DFT results

Task: estimate the r2SCAN + Landauer transport result for Zn at the symmetric tilt GB in hcp Ru with boundary plane (11-21) and tilt axis [1-100] (substituting for Ru, 2.39 solute atoms per nm²) (remark: this method missed its lab check on pure metals' clean boundaries; may not be converged).
Answer: specific resistance added to the clean boundary's 0.121 fΩ m², specific resistance 0.517 fΩ m², mean electron reflection probability 44.8 % and Landauer conductance per area 0.8655 ×10¹⁵ S/m²

Task: estimate the RPBE//r2SCAN+rVV10 result for the reaction Al(CF3COO)* + F* + CF3COOH(g) → Al(CF3COO)2* + HF(g) at a top Al atom (originally bonded to 5 F) on α-AlF3(01-12) at the pentacoordinated surface site (1.92 nm² cell) (remark: not checked against measurements; a state may be metastable).
Answer: reaction energy of the ligand's uptake 1.37 eV

Task: estimate the HSE06 on r2SCAN geometries result for an O atom (bonded to 1 In and 2 Ga; 2.69 Å from the defect) at an O vacancy holding one H (charge -1; as H on metal; the missing O was bonded to 1 In and 2 Ga; nearest metals Ga at 1.7 Å, In at 2.0 Å, Ga at 3.0 Å, Ga at 3.5 Å and Ga at 3.5 Å) in amorphous ternary oxide containing indium and gallium in a mole ratio of 1 to 1 (remark: such values missed their lab check; a learned potential made the glass; it may ionize in a larger cell; metals trap two of the electrons, and in HSE06 such forms are almost never as stable as charge +1; includes a lasting rearrangement of the glass).
Answer: quadrupole coupling C_Q of ¹⁷O 5.49 MHz

Q: What does LDA give for the polar Pca2₁ phase of HfO2 doped with N on 3.12% of anion sites and compensated by vacancies on 1.56% of O sites ((001) film at 0% biaxial strain, Hf32O61N2 cell, uniform polarization reversal with oxygen crossing the cation planes, through Pbcm) (remark: the same calculation in r2SCAN+rVV10 missed its lab check; real films switch at far lower fields)?
A: The intrinsic coercive field from the path's steepest slope (forward) is 21.5 MV/cm and the intrinsic coercive field from the path's steepest slope (backward) is 20.7 MV/cm.